LaSAt (space group R-3m), chlorine-for-sulfur substitution (Cl_{S}), sublattice concentration 1/8 by HSE06+D3(BJ) => computed widest band gap in the vicinity of the Fermi level 2.673 eV, computed occupied-unoccupied gap 0.535 eV, total spin magnetic moment of the cell 1 Bohr magnetons, maximum atom-resolved spin moment 0.074 Bohr magnetons
Fe3Ge (space group Pm-3m), lithium-for-germanium substitution (Li_{Ge}), sublattice concentration 1/8 by r2SCAN meta-GGA (remark: doubtful) => total spin magnetic moment of the cell 60.83 Bohr magnetons
HfSeTe (space group C2/m), sulfur-for-selenium substitution (S_{Se}), sublattice concentration 1/12 by rVV10 => DOS within ~0.4 eV of EF 0.178 states/eV per atom
Ca3Ir2B (space group C2/c), neutral antisite calcium on the iridium sublattice (Ca_{Ir}), 24-atom supercell, elemental reference states by HSE06 hybrid DFT (remark: doubtful: it includes the strain energy of another functional's geometry) => defect formation energy 3.2 eV
CdSnHg2Se4 (space group Pmn21), (110) slab, t_film = 11.4 Å by HSE06 hybrid DFT => E_vac − E_VBM 5.3 eV
BaLaTi2O6 (space group P4/mmm), strontium-for-barium substitution (Sr_{Ba}), sublattice concentration 1/4 by HSEsol => DOS within ~0.4 eV of EF 0.209 states/eV per atom
ScAl2GaO6 (space group R3), germanium-for-aluminum substitution (Ge_{Al}) (site 2 of 2), sublattice concentration 1/8 by r2SCAN meta-GGA => a-axis length 5.011 Å, lattice parameter c 13.49 Å, mean dopant-site bond length (CN = 6) 2.084 Å, volume change per atom 2.084 %
Mg4Zr4ZnCd (space group Cmmm) by DFT (PBEsol) => heat of formation -0.1 eV atom⁻¹
VHfTaC3 (space group I4mm), (100) slab, t_film = 7.8 Å by r2SCAN meta-GGA => surface energy 3.2 J/m²
2H-TaSe2 (space group P63/mmc), Ga substituting for Ta, 1 in 8 by rVV10 => DOS within ~0.4 eV of EF 0.651 states/eV per atom
Pd3Ni (space group I4/mmm), iron-for-nickel substitution (Fe_{Ni}), sublattice concentration 1/8 by r2SCAN meta-GGA => DOS within ~0.4 eV of EF 1.099 states/eV per atom, electron spin polarization in an energy window around EF -55.15 %, total spin magnetic moment of the cell 17.26 Bohr magnetons, maximum atom-resolved spin moment 3.557 Bohr magnetons
Ti6ZnBi (space group Pm-3), Sb substituting for Bi, 1 in 4 by HSE06 hybrid DFT => substitution energy -1.2 eV